Task: estimate the DFT-LDA result for Pd$_{2}$Ga (Pnma).
Answer: magnetic moment 0.00 μB per atom

Q: What does r²SCAN give for Li3LaMoN4 (I222)?
A: The V/N is 12.1 Å³ per atom.

Task: estimate the HSE result for K$_{2}$SbO$_{2}$(PO$_{4}$) (Pnma).
Answer: calculated minimum direct energy gap 4.70 eV

Q: What does r2SCAN, averaged at 300 K give for SrS2 (I4/mcm)?
A: The average hole effective mass is 0.56 mₑ.

Task: estimate the r²SCAN result for NaAsF$_{6}$ (Fm$\bar{3}$m).
Answer: high-frequency dielectric constant 1.70, min. optical phonon freq. (Γ point) 8 cm^-1 and highest Γ-point phonon frequency including LO–TO splitting 734 cm^-1

Q: What does r²SCAN give for CuC$_{4}$N$_{3}$ (Ima2)?
A: The static dielectric constant ε$_{0}$ is 4.3.

Task: estimate the r²SCAN result for CaGa2As2 (R-3m).
Answer: calculated Kane energy E$_{P}$ of the lowest direct interband transition 2.58 eV

Q: What does r2SCAN+rVV10 give for cubic NaCs2SbCl6?
A: The hole effective mass in the heaviest direction is 2.48 mₑ, the VB1–VB2 splitting at the VBM is 1.56 eV, the smallest splitting between the lowest and next conduction bands near the conduction band minimum is 0.71 eV, the minimum energy spacing between the highest and second-highest valence bands near the band edge is 1.23 eV, the largest effective mass of either carrier type along any direction is 2.48 mₑ and the greater of the density-of-states masses m$_{de}$ and m$_{dh}$ is 8.39 mₑ.

Task: estimate the r2SCAN+rVV10 result for LuHf$_{5}$CoTe$_{2}$ (Amm2).
Answer: magnetic moment 0.00 μB per atom

Task: estimate the HSE result for SmOI (R$\bar{3}$m) (remark: 4f levels left out).
Answer: calculated minimum direct energy gap 3.50 eV

Task: estimate the HSE result for wurtzite MgS.
Answer: calculated E$_{g}$ 4.53 eV

Task: estimate the HSE result for CsLiThSe$_{3}$ (Cmcm).
Answer: calculated E$_{g}$ 3.18 eV

Q: What does r²SCAN give for Zr$_{2}$BeSi (Amm2)?
A: The V/N is 17.1 Å³ per atom.

Q: What does r2SCAN+rVV10 give for Pb2PdMo2Se4 (P-3m1)?
A: The V/N is 22.3 Å³ per atom.

Q: What does r2SCAN+rVV10 give for cubic Rb2NaAlCl6 (Fm-3m)?
A: The crystallographic density D$_{x}$ is 2.87 g/cm^3, the energy above the convex hull of competing phases is -5 meV per atom and the crystal binding energy relative to isolated atoms is 3.59 eV atom⁻¹.

Task: estimate the r2SCAN+rVV10 result for RbSiH3 (R3m).
Answer: formation enthalpy -0.17 eV atom⁻¹